PET-OMAD-S (machine-learned potential) gives hexagonal TiAl (space group P-6m2) a bulk modulus of 87 GPa. In experiments on TiAl (γ, P4/mmm), the bulk modulus is 110 GPa (298 K).